1. BiSb7Te3Se3 [Cm]: DFT-PBE average nearest-neighbor distance around Bi (CN = 3) 2.996 Å, average nearest-neighbor distance around Sb (CN = 3) 2.943 Å
2. Bi5Sb3Se3Te3 [Cm]: DFT-PBE average nearest-neighbor distance around Bi (CN = 3) 3.038 Å, average nearest-neighbor distance around Sb (CN = 3) 2.947 Å